Simulation summary

compound, symmetry, case, functional, remark, result
the aqueous cleavage of the Si-O bond of SiF3-OSiH3 (a cluster model of SiO2) by water (helped by acetic acid), -, "3 further explicit waters, etchant at 1 mol/L, an alternative to the lowest path found, associative path", PBE0-D3(BJ)/SMD//B3LYP-D4, "this method missed its lab check; rough, as a constrained structure stands in for a saddle", ΔG‡ at 25 °C (maximum rise in G from the reactants or any prior minimum) 32.6 kJ mol⁻¹
C, Fd-3m, "interstitial Li at the 90° Shockley partial, Burgers vector 1/6⟨112⟩, line along ⟨110⟩, glide plane (111), core structure: glide set, with the double-period reconstruction, one defect per 10.1 Å of line", HSE06 on r2SCAN geometries, not checked against measurements, most stable charge state at the dislocation core with the Fermi level at mid-gap 1 e; equilibrium charge state q in the bulk for E_F = E_VBM + E_g/2 1 e; core-site defect level (+1/0) above bulk E_v 3.06 eV; core-site defect level (0/-1) above bulk E_v 4.19 eV; core-site defect level (-1/-2) above bulk E_v 4.74 eV
zinc telluride, -, "tin substituting for tellurium, [defect] = 1×10²⁰ cm⁻³, q = -2, ignoring scattering from mobile carriers", PBEsol (partly with r2SCAN force constants) + T-matrix and Boltzmann transport, the same calculation in r2SCAN missed its lab check on dopants that give free carriers; the defect's scattering is probably a little low; the change in the bonds probably reaches beyond the atoms calculated, mode-averaged phonon-defect scattering rate at 0.5 THz with only the interatomic force constants (IFCs) perturbed 0.10 ns⁻¹; mode-averaged phonon-defect scattering rate at 1 THz with only the interatomic force constants (IFCs) perturbed 5.9 ns⁻¹; mode-averaged phonon-defect scattering rate at 1.5 THz with only the interatomic force constants (IFCs) perturbed 87 ns⁻¹; mode-averaged phonon-defect scattering rate at 2 THz with only the interatomic force constants (IFCs) perturbed 55 ns⁻¹
bare monoclinic HfO2(-111), -, "band of the rock of CH3 bonded to Si (mixed with the antisymmetric Si-C stretch of CH3 bonded to Si; the 3rd highest in wavenumber of 3 such; 3 modes per cell) at the reacting site after the step SiMe3Cl → SiMe3* + Cl*, 1.3 nm² cell", r2SCAN+rVV10, the product may have lower forms, share of the assigned vibration in the band 65 %
conversion of one adsorbed N2H4 to 2 adsorbed NH2 species on the molybdenum (110) surface precovered by N(CH3)2 at an areal density of 2.7 per nm², -, periodic surface cell of 1.12 square nanometres, optB88-vdW//rev-vdW-DF2, not checked against measurements, reaction energy for separately adsorbed reactants and products -3.02 eV
elementary step Al(CH3)Cl* + * → Al(CH3)* + Cl* on Rh(100), -, -, rev-vdW-DF2, this method puts whole depositions too far uphill, reaction energy for separately adsorbed reactants and products -0.58 eV
surface reaction Hf(HI)(NH)I2_ads → Hf(NH)I2_ads + HI_ads at the Hf/N-terminated (100) surface of HfN, -, -, r2SCAN+rVV10//rev-vdW-DF2, the same calculation in rev-vdW-DF2 missed its lab check; freeing the products takes more than this barrier; a reactant or product has no intact minimum, activation barrier relative to the adsorbed reactant 0.19 eV
"ordinary-density a-SiO2 from a bond-switching model, with one extra La atom", -, E_F − E_VBM = E_g/2, PBEsol on r2SCAN geometries, not checked against measurements; the glass is a bond-switching model, minimum-energy charge state q 1 e